Computed values

Within r2SCAN+rVV10, benzaldehyde adsorbed on Si(100)-(2×1), with one H on each dimer atom (coverage 0.85 per nm², intact) (remark: at best metastable, as a reacted form is lower in r2SCAN+rVV10) is found to have a surface deformation energy of 0.03 eV, an adsorbate distortion energy of 0.01 eV, an E_int between the deformed adsorbate and surface of -0.46 eV and a nonlocal dispersion contribution to the adsorption energy of -0.31 eV.